Calculated properties

compound & theory & remark & W_sep [J m⁻²] & adhesion work (no more than twice the surface energy of the metal) [J m⁻²] & contact angle [°] \\
\hline
Na(110) on BN(110) (zinc blende structure) & r²SCAN+rVV10 & this method failed its lab check & 0.58 & 0.53 & 0 \\